Calculated properties

At the r2SCAN with HSE06 band edges level, N$_\text{S}$ in chalcopyrite silver indium sulfide in I-42d shows a charge-state transition level (0/−) referenced to the VBM of 0.75 eV and a charge-state transition level (0/−) under the CBM of 0.72 eV.
At the r2SCAN with HSE06 band edges level, V$_\text{Mg}$ in Mg$_{2}$CdZnO$_{4}$ (magnesium cadmium zinc oxide) in I-42m shows a charge-state transition level (−/2−) referenced to the VBM of 2.05 eV and a charge-state transition level (−/2−) under the CBM of 0.94 eV.
At the HSE06 hybrid DFT level, Cl$_\text{Se}$ in BaAsSe$_{3}$ in P2$_{1}$/c (4e Wyckoff site, (x, y, z) = (0.13, 0.19, 0.95)) (remark: further charges may be stable) shows a charge-state transition level (+/−) referenced to the VBM of 1.17 eV and a charge-state transition level (+/−) under the CBM of 1.25 eV.
According to HSE06 hybrid DFT, Sb$_\text{Sn}$ in ordered Sn$_{0.5}$Ge$_{0.5}$O$_{2}$ in I4$_{1}$md has a charge-state transition level (+/0) referenced to the VBM of 3.04 eV and a charge-state transition level (+/0) under the CBM of 0.01 eV.
At the HSE06 hybrid DFT level, W$_\text{Bi}$ in Bi$_{6}$WO$_{12}$ (bismuth tungsten oxide) in R-3 shows a charge-state transition level (3+/+) referenced to the VBM of 2.18 eV and a charge-state transition level (3+/+) under the CBM of 1.15 eV.
At the r2SCAN meta-GGA level, the Al$_\text{B}$-Al$_\text{B}$ associate in h-boron nitride (remark: Al_B–Al_B(0) has rearranged away from the named sites) shows a charge-state transition level (+/0) referenced to the VBM of -0.03 eV.
At the r2SCAN with HSE06 band edges level, H$_\text{i}$ in SrAl$_{2}$Sb$_{2}$O$_{7}$ in R32 (remark: further charges may be stable) shows a charge-state transition level (+/−) referenced to the VBM of 3.12 eV and a charge-state transition level (+/−) under the CBM of 1.25 eV.
According to HSE06 hybrid DFT, C$_\text{As}$ in luzonite-type In$_{0.25}$Ga$_{0.75}$As has a charge-state transition level (0/−) referenced to the VBM of 0.03 eV and a charge-state transition level (0/−) under the CBM of 0.97 eV.
At the r2SCAN+rVV10 with HSE06 band edges level, P$_\text{S}$ in barium disulfide in C2/c shows a charge-state transition level (+/0) referenced to the VBM of 0.46 eV, a charge-state transition level (+/0) under the CBM of 2.25 eV, a charge-state transition level (0/−) referenced to the VBM of 1.54 eV and a charge-state transition level (0/−) under the CBM of 1.17 eV.
At the r2SCAN with HSE06 band edges level, La$_\text{Sr}$ in SrCu$_{2}$GeSe$_{4}$ in Ama2 shows a charge-state transition level (+/−) referenced to the VBM of 1.53 eV and a charge-state transition level (+/−) under the CBM of 0.17 eV.
At the HSE06 hybrid DFT level, vanadium at the bismuth position in rooseveltite (bismuth arsenate) shows a charge-state transition level (3−/4−) referenced to the VBM of 4.37 eV and a charge-state transition level (3−/4−) under the CBM of 0.45 eV.
According to r2SCAN with HSE06 band edges, S$_\text{In}$ in calcium indium sulfide in Cccm (remark: further charges may be stable) has a charge-state transition level (0/−) referenced to the VBM of 1.26 eV and a charge-state transition level (0/−) under the CBM of 1.85 eV.
At the HSE06 hybrid DFT level, Cl$_\text{S}$ in CuPt$_{2}$S$_{4}$ (copper platinum sulfide) in P2/m (2m site at (0.25, 0, 0.76)) shows a charge-state transition level (+/0) referenced to the VBM of 0.82 eV and a charge-state transition level (+/0) under the CBM of 0.08 eV.
According to r2SCAN with HSE06 band edges, N$_\text{S}$ in LaCuTeS in P2$_{1}$/c has a charge-state transition level (0/−) referenced to the VBM of 0.01 eV and a charge-state transition level (0/−) under the CBM of 1.05 eV.
According to r2SCAN+rVV10 with HSE06 band edges, O$_\text{i}$ in Bi$_{6}$TeO$_{12}$ in R-3 (remark: further charges may be stable) has a charge-state transition level (2+/0) referenced to the VBM of 0.42 eV, a charge-state transition level (2+/0) under the CBM of 3.11 eV, a charge-state transition level (0/2−) referenced to the VBM of 1.00 eV and a charge-state transition level (0/2−) under the CBM of 2.52 eV.
At the r2SCAN+rVV10 with HSE06 band edges level, V$_\text{Mg}$ in Mg$_{2}$CdSe$_{3}$ (magnesium cadmium selenide) in Cc (Wyckoff site 4a, x = 0, y = 0.08, z = 0) shows a charge-state transition level (−/2−) referenced to the VBM of 1.78 eV and a charge-state transition level (−/2−) under the CBM of 1.10 eV.
At the r2SCAN meta-GGA level, the N$_\text{i}$-N$_\text{i}$ associate in monoclinic hafnium oxide (remark: the host may rearrange around N_i–N_i(-4); N_i–N_i(-4) may not be converged) shows a charge-state transition level (2−/4−) referenced to the VBM of 3.22 eV.
According to r2SCAN with HSE06 band edges, P$_\text{N}$ in yttrium carbodiimide in C2/m (Wyckoff position 4i (0.01, 0, 0.24)) (remark: further charges may be stable) has a charge-state transition level (4+/2+) referenced to the VBM of 0.19 eV, a charge-state transition level (4+/2+) under the CBM of 3.38 eV, a charge-state transition level (+/0) referenced to the VBM of 1.16 eV and a charge-state transition level (+/0) under the CBM of 2.41 eV.
According to r2SCAN meta-GGA, a vacancy of W next to interstitial H in 2H-WS2 in P63/mmc (remark: v_W–H_i(-3) may not be converged; at or just beyond a band edge in HSE06) has a charge-state transition level (2−/3−) referenced to the VBM of 1.22 eV.
At the r2SCAN with HSE06 band edges level, Ho$_\text{Zn}$ in ordered ZnSe$_{0.75}$S$_{0.25}$ in P-43m (remark: 4f levels left out) shows a charge-state transition level (+/0) referenced to the VBM of 2.56 eV and a charge-state transition level (+/0) under the CBM of 0.02 eV.
According to DD-RSH-CAM, V$_\text{Y}$ in Y$_{4}$Ti$_{3}$GeO$_{14}$ in R-3m (Wyckoff site 3a, x = 0, y = 0, z = 0) has a charge-state transition level (3+/0) referenced to the VBM of 1.41 eV and a charge-state transition level (3+/0) under the CBM of 4.29 eV.
At the HSE06 hybrid DFT level, Cr$_\text{Ga}$ in Ca$_{3}$Ga$_{2}$P$_{4}$ (calcium gallium phosphide) in C2/c shows a charge-state transition level (+/0) referenced to the VBM of 0.04 eV, a charge-state transition level (+/0) under the CBM of 1.64 eV, a charge-state transition level (0/−) referenced to the VBM of 0.46 eV, a charge-state transition level (0/−) under the CBM of 1.23 eV, a charge-state transition level (−/2−) referenced to the VBM of 1.27 eV and a charge-state transition level (−/2−) under the CBM of 0.42 eV.
At the HSE06 hybrid DFT level, N on S's site in Cu2Ga2SeS3 in C2 (site 2b at 0 0.24 0.5) (remark: further charges may be stable) shows a charge-state transition level (0/−) referenced to the VBM of 0.34 eV and a charge-state transition level (0/−) under the CBM of 1.59 eV.
At the HSE06 hybrid DFT level, V$_\text{Te}$ in InSiTe$_{3}$ in P-31m (remark: further charges may be stable) shows a charge-state transition level (2+/0) referenced to the VBM of 0.32 eV and a charge-state transition level (2+/0) under the CBM of 0.63 eV.